[DFT (r2SCAN)] Ga3Sr3N5 [#15]: bulk modulus = 92 GPa